DFT results

Crystal  Space group  System  Theory  Remark  Result  experiment
Cu2Se  Pn-3m  -  LDA  doubtful  hole mass (harmonic mean over directions) 0.626 m_e  Cu2Se (phase not stated): hole mass = 0.5 m_e (300 K)
IF3  Cmc2_1  +1.5% shear strain between [001] and [010]  rev-vdW-DF2  -  hole mass (harmonic mean over directions) 1.430 m_e; energy relative to the unstrained cell 0.101 meV/atom; shear stress 0.135 GPa  -